First-principles data

Calculations on a bismuth-on-carbon substitution in 4H-silicon carbide (4H polytype, C(h) site, q = +1, no phonon-carrier scattering, directionally averaged) with HSE06 (partly with r2SCAN force constants) + T-matrix and Boltzmann transport (remark: the same calculation in r2SCAN missed its lab check on dopants that give free carriers; the defect's scattering is probably a little low; from a small supercell, whose images affect the defect strongly) yield a lattice thermal conductivity at 300 K (1e17 defects/cm³) of 466 W/(m K), a lattice thermal conductivity at 300 K (1e18 defects/cm³) of 432 W/(m K), a lattice thermal conductivity at 300 K (1e19 defects/cm³) of 310 W/(m K) and a lattice thermal conductivity at 300 K (1e20 defects/cm³) of 126 W/(m K).